Simulation summary

[PBEsol on r²SCAN geometries] TaN [P-6m2], Sb migration by the vacancy mechanism, on Ta's site, paired with a vacancy of Ta, rich limits set by the pure elements or spontaneous vacancies, ignoring other compounds (remark: the same calculation in r2SCAN missed its lab check; diffusion in real samples may be far faster): Ta-rich activation energy for diffusion via equilibrium vacancies = 7.00 eV, N-rich activation energy for diffusion via equilibrium vacancies = 4.33 eV
[B2GP-PLYP-D3(BJ)//ωB97X-D3(BJ)] gas-phase reaction e + MgH(NiPr2) → Mg(NiPr2)⁺ + H + 2e with rearrangement of the fragment ion (remark: not checked against measurements): thermochemical onset at 0 K = 9.37 eV